Compound & Space group & measured & Functional & Theoretical energy band gap [eV] \\
\hline
SnSi3Ge4 & P-43m & - & DFT-PBE & 0.27 \\
SnSi3O8 & Cmmm, orthorhombic & - & DFT-PBEsol & 3.04 \\
tetragonal ZrO2 & - & band gap = 5.8 eV (tetragonal) & PBEsol+SOC & 3.97 \\
GeZrSi2O8 & I-4m2, tetragonal & - & PBE0@PBE & 3.96 \\